compound & symmetry & functional & remark & energy of mixing from ScN and ScAs in the Fm-3m structure [meV/atom] \\
\hline
Sc$_2$AsN & P4/mmm & PBEsol & doubtful: the cell and its end members may not have kept one structure & 548.9 \\